r²SCAN predicts that the strontium magnesium tantalate(10-10) surface (P-3m1) has a surface energy γ of 1.29 J/m^2.
HSE predicts that AgCu$_{3}$Rh$_{4}$(SO$_{4}$)$_{8}$ (C2/m) has a calculated SOC-corrected band gap of 1.99 eV, a volumetric mass density of 3.87 g/cm3 and an energy relative to competing phases of 36 meV atom⁻¹.
r²SCAN gives Ba3Au3Zn (Imm2) a formation energy per atom of -0.69 eV/atom.
HSE06, as a correction to r2SCAN+rVV10 gives the zinc blende beryllium polonide(1 1 0) surface a HSE06-calculated ionization energy (IE) of 5.03 eV and an E$_{vac}$ − E$_{C}$ (HSE06) of 2.82 eV.
r²SCAN gives NpNbO$_{4}$ (neptunium niobium oxide) (C2/c) a volumetric mass density of 8.19 g/cm3, an energy relative to competing phases of -34 meV atom⁻¹ and an atomization energy per atom of 6.97 eV/atom.
r2SCAN+D4 gives LiPH$_{2}$S$_{2}$ (C2/m) a shear modulus μ of 6 GPa and a Young's modulus of 16 GPa.
r²SCAN predicts that the (02-21) facet of BaMgO$_{2}$ (barium magnesium oxide) (P3$_{1}$21) has a surface energy γ of 1.10 J/m^2.
the study of a defect (r2SCAN, against HSE06's band edges) gives a Fe interstitial defect in Bi$_{12}$SnO$_{20}$ (bismuth tin oxide) (I23) an energy of formation of the defect with the Fermi energy at the gap centre, in the growth limit that favours it of 1.36 eV and an energy to form the interstitial from its elemental reservoir at a mid-gap Fermi level of 0.35 eV.
r²SCAN predicts that the ordered V$_{3}$Ge$_{0.5}$Si$_{0.5}$(2 1 1) surface (Pm-3) has a surface energy γ of 2.37 J/m^2.
r²SCAN predicts that the (1 0 0) facet of NiSi$_{3}$ (nickel silicide) (P2$_{1}$/m) has a ΔE$_{ads}$ of undissociated H$_{2}$O at the r²SCAN level of -0.34 eV.
r²SCAN predicts that Co3Ga (P63/mmc) has a volume per atom of 11.4 Å^3/atom.
r²SCAN gives ScTa$_{3}$C$_{4}$ (scandium tantalum carbide) (Cmmm) a volume per atom of 11.3 Å^3/atom.
r2SCAN, averaged at 300 K, over all directions predicts that RbBiSiS$_{4}$ (P2$_{1}$/c) has an average hole effective mass of 2.53 m_0.
G₀W₀@r2SCAN (with r2SCAN's spin-orbit coupling added) predicts that MgGa$_{2}$GeN$_{4}$ (I-42m) has a calculated minimum direct band gap (G0W0+SOC) of 3.79 eV and a calculated direct QP gap minus fundamental QP gap (G_0W_0, SOC included) of 0.00 eV.
r²SCAN predicts that Sr3Ru2O7 (Cmc21) (remark: the magnetic order is undecided) has a net magnetization of 0.33 Bohr magnetons per atom.
r2SCAN+U with 4.5 eV on Fe gives the (130) surface of MnFe3O5 (Cmcm) (on: anion, u: Fe 4.5) a H adsorption energy at an anion site of -1.08 eV.
optB86b-vdW gives CuTa2S4 (P3m1) a net magnetization of 0.00 Bohr magnetons per atom.
r2SCAN+U predicts that the (011) surface of LiLa3MnO7 (P21/m) has a surface energy γ of 1.04 J/m^2.
r2SCAN+rVV10 predicts that BaThN2 (P63/mmc) has a net magnetization of 0.00 Bohr magnetons per atom.
r2SCAN+U gives MnAlSiO5 (Pnnm) a volumetric mass density of 3.43 g/cm3 and an energy relative to competing phases of -10 meV atom⁻¹.
r²SCAN gives mu-Nb$_{6}$Co$_{7}$ a formation energy per atom of -0.08 eV/atom.
r²SCAN gives the (0 0 1) facet of Cu$_{4}$MnTe$_{4}$ (copper manganese telluride) (C2/m) (slab: large) a r2SCAN-calculated adsorption energy E$_{ads}$ for H$_{2}$O of -0.10 eV, a r2SCAN-calculated adsorption energy E$_{ads}$ for NH$_{3}$ of -0.09 eV and a ΔE$_{ad}$(H$_{2}$O) − ΔE$_{ad}$(NH$_{3}$) from DFT with r²SCAN of -0.008 eV.
r²SCAN predicts that MAX-phase Hf$_{2}$GeC has a formation energy per atom of -0.89 eV/atom.
r2SCAN+rVV10 predicts that Ba$_{15}$CrP$_{48}$ (barium chromium phosphide) (P1) has a volume per atom of 24.7 Å^3/atom.